Calculated properties

Compound; System; Method; Remark; Result
substitutional Al on the Ge site at the GeO₂/Ge(001) interface; 1.55×10¹⁴ cm⁻²; r2SCAN; "a nearly equal site gives another shift; energies inside the insulator are largely the cost of charging the slab; a lone dopant may differ; an idealized interface; this method failed its lab check"; "relative energy when substituting for Ge in the bulk-like region of Ge (main interface site = 0) 2.78 eV; energy at the substitutional site in the sixth Ge atomic layer relative to the main interface site 2.73 eV; substitutional impurity energy in the third atomic plane of germanium, referenced to the principal interface site 2.74 eV; site energy w.r.t. the main interface site (substitutional, 1st Ge atomic layer) 0.53 eV; relative energy of the impurity substituting for Ge at the interface, referenced to the main interface site 0.00 eV; site energy when replacing germanium in the interior of GeO₂, with the main interface site taken as zero 0.76 eV"
B_Ge or B_Si substitutional defect at the PtSi(110)/Si₀.₅Ge₀.₅(111) interface; 1.25×10¹⁴ cm⁻²; r2SCAN; "an idealized interface; this method failed its lab check"; "energy of the Si-site substitutional defect in the first atomic layer on the PtSi side, relative to the primary interface site 0.00 eV; site energy when replacing silicon in the interior of PtSi, with the main interface site taken as zero 0.92 eV"
palladium substitution for nickel at the type B interface between NiSi₂(111) and Si(111); 1.95×10¹⁴ cm⁻²; r2SCAN; "another sort of site lies lower; an idealized interface; this method failed its lab check"; "energy change on moving from the main interface site to an interstitial site in the bulk of silicon 1.32 eV; solute energy relative to the main interface site (substituted for Ni, second atomic layer on the NiSi₂ side) 0.00 eV; site energy when replacing nickel in the interior of NiSi₂, with the main interface site taken as zero 0.32 eV; site energy when replacing silicon in the interior of NiSi₂, with the main interface site taken as zero -0.10 eV"
interstitial F at the Al(001)/Si(001) interface; 1.69×10¹⁴ cm⁻²; HSE06; "another sort of site lies lower; the contact is strongly strained; a lone dopant may differ; an idealized interface; the same calculation in r2SCAN failed its lab check"; "energy change on moving from the main interface site to an interstitial site in the bulk of silicon 2.25 eV; energy of the interstitial configuration at the interface, measured from the primary interface site 0.00 eV; energy change on moving from the main interface site to an interstitial site in the bulk of aluminum 1.64 eV"
Se substituting for As at the AlAs/GaAs(001) heterointerface; 1.56×10¹⁴ cm⁻²; r2SCAN; -; "site energy when replacing arsenic in the interior of GaAs, with the main interface site taken as zero 0.07 eV; dopant energy when replacing arsenic in the seventh atomic layer on the GaAs side, referenced to the principal interface site 0.08 eV; solute energy measured from the principal interface site (substitutional for As, third GaAs atomic plane) 0.10 eV; energy of the As-site substitutional defect in the first atomic layer on the GaAs side, relative to the primary interface site 0.02 eV; solute energy relative to the main interface site (substituted for As, second atomic layer on the AlAs side) 0.00 eV; site energy when replacing arsenic in the interior of AlAs, with the main interface site taken as zero -0.04 eV"
Si in place of Al, Ga or In at the interface of In0.5Al0.5As on In0.5Ga0.5As(001); 1.44×10¹⁴ per cm²; r2SCAN; -; "solute energy relative to the main interface site (substituted for In, second atomic layer on the In₀.₅Ga₀.₅As side) 0.02 eV; site energy when replacing aluminum in the interior of In₀.₅Al₀.₅As, with the main interface site taken as zero 0.30 eV; site energy when replacing indium in the interior of In₀.₅Al₀.₅As, with the main interface site taken as zero 0.23 eV"
B in place of Al or Ga at the interface of AlAs on GaAs(001); 1.56×10¹⁴ per cm²; HSE06; -; "site energy when replacing gallium in the interior of GaAs, with the main interface site taken as zero 0.00 eV; total energy with the impurity replacing Ga in the fourth atomic layer of GaAs minus that with it at the main interface site 0.00 eV; solute energy relative to the main interface site (substituted for Ga, second atomic layer on the GaAs side) 0.04 eV; site energy when replacing aluminum in the interior of AlAs, with the main interface site taken as zero 0.15 eV"
(111)-oriented TiSi contact on (001)-oriented silicon, with nitrogen substituted for silicon at the interface; 1.12×10¹⁴ cm⁻²; HSE06; "another sort of site lies lower; an idealized interface; the same calculation in r2SCAN failed its lab check"; "substitutional impurity energy in the third atomic plane of silicon, referenced to the principal interface site 1.41 eV; site energy w.r.t. the main interface site (substitutional, 1st Si atomic layer) 0.00 eV; energy of the interstitial configuration at the interface, measured from the primary interface site 0.00 eV; energy of the Si-site substitutional defect in the first atomic layer on the TiSi side, relative to the primary interface site 0.18 eV; site energy when replacing silicon in the interior of TiSi, with the main interface site taken as zero 1.61 eV"